DFT results

At the r²SCAN+U level, FeNF3 in I41md shows a maximum altermagnetic spin splitting of 0.44 eV, an average altermagnetic spin splitting of 0.063 eV and an energy of the lowest non-altermagnetic order relative to the lowest altermagnetic order of 1.9 meV per magnetic atom. According to r²SCAN, Tl2FeVS4 in P4222 has a maximum altermagnetic spin splitting of 0.49 eV, an average altermagnetic spin splitting of 0.091 eV and an energy of the lowest non-altermagnetic order relative to the lowest altermagnetic order of 1.1 meV per magnetic atom. According to r²SCAN+U, ZnMn2O4 in I41/a has a maximum altermagnetic spin splitting of 0.50 eV, an average altermagnetic spin splitting of 0.176 eV and an energy of the lowest non-altermagnetic order relative to the lowest altermagnetic order of 3.8 meV per magnetic atom. According to r²SCAN, Li2CuO2 in C2/c has a maximum altermagnetic spin splitting of 0.38 eV, an average altermagnetic spin splitting of 0.086 eV and an energy of the lowest non-altermagnetic order relative to the lowest altermagnetic order of 0.9 meV per magnetic atom. According to r²SCAN+U, NiFeVO5 in C2/c has a maximum altermagnetic spin splitting of 0.35 eV, an average altermagnetic spin splitting of 0.076 eV and an energy of the lowest non-altermagnetic order relative to the lowest altermagnetic order of 22.3 meV per magnetic atom. At the r²SCAN+U+rVV10 level, CoBr2 in I-42d shows a maximum altermagnetic spin splitting of 0.19 eV and an energy of the lowest non-altermagnetic order relative to the lowest altermagnetic order of 5.7 meV per magnetic atom. According to r²SCAN, KNiRuF7 in Imma has a maximum altermagnetic spin splitting of 0.23 eV, an average altermagnetic spin splitting of 0.035 eV and an energy of the lowest non-altermagnetic order relative to the lowest altermagnetic order of 0.1 meV per magnetic atom. At the r²SCAN+U level, Mn2FeCl6 in P42/mnm shows a maximum altermagnetic spin splitting of 0.58 eV and an average altermagnetic spin splitting of 0.102 eV.